Calculated properties

r2SCAN+rVV10 run on AuCuRb4P2 [No. 12] finished: m*_DOS (electrons) = 0.44 m₀, effective density of states in the conduction band at 300 K = 7.2e+18 cm^-3, energy offset of the second conduction band from the first = 0.57 eV, hole mass = 2.5 m₀, m*_DOS,h = 2.1 m₀, effective density of states in the valence band at 300 K = 7.7e+19 cm^-3
r2SCAN run on ReRbCs4O6 [No. 12] finished: m*_DOS (electrons) = 1.1 m₀, effective density of states in the conduction band at 300 K = 3e+19 cm^-3, energy offset of the second conduction band from the first = 0.32 eV, hole mass = 6.2 m₀, m*_DOS,h = 7.8 m₀, effective density of states in the valence band at 300 K = 5.5e+20 cm^-3
r2SCAN run on RhOF [No. 4] finished: m*_DOS (electrons) = 4.2 m₀, effective density of states in the conduction band at 300 K = 2.1e+20 cm^-3, ΔE to next CB (same spin) = 0.00 eV, hole mass = 2.7 m₀, m*_DOS,h = 4.0 m₀, effective density of states in the valence band at 300 K = 2e+20 cm^-3
r2SCAN+rVV10 run on C12H12CrO6 [No. 161] finished: m*_DOS (electrons) = 17 m₀, effective density of states in the conduction band at 300 K = 1.7e+21 cm^-3, energy offset of the second conduction band from the first = 0.00 eV, m*_DOS,h = 25 m₀, effective density of states in the valence band at 300 K = 3.1e+21 cm^-3, energy separation ΔE to the next valence band = 0.00 eV